Calculated properties

According to PBE, Ta-site W in TaScO4 in Cmmm (-3% (100) epitaxial strain ({110} in tetragonal indexing), dopant fraction 1/4) (remark: doubtful) has a total spin moment per cell of 1 Bohr magnetons and a maximum site-projected spin moment of 0.320 Bohr magnetons.

At the PBE+D3 level, Ge-site Bi in β-Ge3N4 in P63/m (substitution level 1/12) (remark: doubtful) shows a total spin moment per cell of 0.333 Bohr magnetons and a maximum site-projected spin moment of 0.078 Bohr magnetons.

According to WC, Fe substituting for Si (site 2 of 2) in HfZrSi2O8 in I-4m2 (1 in 6) (remark: doubtful) has a total spin moment per cell of 4 Bohr magnetons and a maximum site-projected spin moment of 2.995 Bohr magnetons.

At the PBEsol+D3 level, a neutral N interstitial in wurtzite InN in P63mc (36-atom cell) (remark: doubtful: the moment doesn't fit the electron count, so bands are partly filled on this k-mesh) shows a total spin moment per cell of 1.518 Bohr magnetons and a maximum site-projected spin moment of 0.571 Bohr magnetons.

According to PBE0, Cl substituting for S (site 2 of 4) in ZrPtS4 in P3m1 (6.25% Cl) (remark: doubtful) has a total spin moment per cell of 0.500 Bohr magnetons and a maximum site-projected spin moment of 0.079 Bohr magnetons.

According to HSE06, Si-site P (site 4 of 5) in SiC in P3m1 (5% P substitution) (remark: doubtful) has a total spin moment per cell of 0.500 Bohr magnetons and a maximum site-projected spin moment of 0.009 Bohr magnetons.

According to LDA, a neutral As vacancy in Al2PAs in R3m (under +1.2% of biaxial strain in the (0001) plane ({111} on the underlying cubic axes), 28-atom cell) has a total spin moment per cell of 1 Bohr magnetons and a maximum site-projected spin moment of 0.314 Bohr magnetons.

According to r2SCAN+D3(BJ), a neutral Cd vacancy (site 2 of 2) in MgCd2ZnO4 in Pm (32-atom cell) has a total spin moment per cell of 2 Bohr magnetons and a maximum site-projected spin moment of 0.222 Bohr magnetons.

According to RPBE, Al substituting for Si in beta-Si3N4 in P63/m (16.7% Al) (remark: doubtful: the moment doesn't fit the electron count, so bands are partly filled on this k-mesh) has a total spin moment per cell of 0.523 Bohr magnetons and a maximum site-projected spin moment of 0.158 Bohr magnetons.

According to PBE, F-site O in cubic ZrZnF6 (4.17% O substitution) has a total spin moment per cell of 1 Bohr magnetons and a maximum site-projected spin moment of 0.754 Bohr magnetons.

According to PBE, a neutral P interstitial in InAl3P4 in P3m1 (32-atom cell) (remark: doubtful) has a total spin moment per cell of 0.114 Bohr magnetons and a maximum site-projected spin moment of 0.016 Bohr magnetons.

According to PBEsol, Zn-site Au in ordered Mg0.5Zn0.5O in R-3m (substitution level 1/7) has a total spin moment per cell of 0.999 Bohr magnetons and a maximum site-projected spin moment of 0.484 Bohr magnetons.